Calculated properties

clean Al(111), band of the antisymmetric C-H stretch of CH3 bonded to Si (the higher in wavenumber of 2 such; 2 modes per cell) at the reacting site after the step SiMe3(NMe2) → SiMe3* + NMe2*, supercell cross-section 1.1 nm² by DFT-PBEsol (remark: not checked against measurements; the product may have lower forms) -> infrared intensity I⊥ (per cell, field perpendicular to the surface plane) 0.4 km/mol
β-Si₃N₄(0001) (clean, reconstructed surface), one impact of a neutral 25 eV H atom, incident along the normal, aimed at a point 0.1 Å from the highest Si atom, on a line that passes 0.10 Å from Si 0.6 Å below the top and 1.66 Å from N at the top, slab at 0 K, at the moment of the greatest force on the projectile by HSE06 on r²SCAN geometries (remark: not checked against measurements; the pseudopotentials make the closest collision's repulsion too low; one trajectory, not a mean) -> PE vs. resting slab + distant projectile 24.22 eV
Cu in Fm-3m, solute Ga on the (111) surface, unreconstructed, with the A step (close-packed, with a square microfacet), on the vicinal (557) surface with terraces 12.4 Å wide, one Ga per 7.6 Å of step, relative to Ga in place of a top-layer Cu atom in the terrace's middle by r²SCAN+rVV10 on rescaled PBEsol geometries (remark: not checked against measurements; sensitive to the k-mesh) -> site energy of the solute embedded in the step edge in place of one copper atom -0.04 eV, E_site (solute replacing top-layer Cu at the step foot) 0.19 eV, site energy E_site as an adatom attached to the step edge (bulk reference for the extra host Cu atom) 0.22 eV, terrace adatom site energy E_site (bulk reference for the extra host Cu atom) 0.94 eV
gaseous Ru(NMe2), name: (dimethylamido)ruthenium by G0W0@ωB97X-D3(BJ)//ωB97X-D3(BJ) (remark: not checked against measurements) -> EB of occupied level 7 (numbered from the HOMO, degenerate levels grouped) 9.8 eV, EB of occupied level 8 (numbered from the HOMO, degenerate levels grouped) 11.0 eV, EB of occupied level 9 (numbered from the HOMO, degenerate levels grouped) 11.6 eV, EB of occupied level 10 (numbered from the HOMO, degenerate levels grouped) 12.7 eV, EB of occupied level 11 (numbered from the HOMO, degenerate levels grouped) 13.4 eV, EB of occupied level 12 (numbered from the HOMO, degenerate levels grouped) 14.6 eV